Simulation summary

Q: What does EAM (force field) give for CoPdCu (space group P-3m1) (-1.5% biaxial strain in the (0001) plane)?
A: The strain energy is 5.236 meV atom⁻¹ and the average in-plane stress (tensile positive) is -4.503 GPa.